Ni6Au2Sn7Pb5 [Pm] by HSE06 (remark: doubtful: it includes the strain energy of another functional's geometry) -> E_mix (ref. Ni3AuSn6 and Ni3AuPb6, both R-3m) 17.61 meV/atom
Na2MgSnSe4 [I-4], (100) surface, 13.8 Å film by HSE06 -> theoretical minimum direct band gap 2.606 eV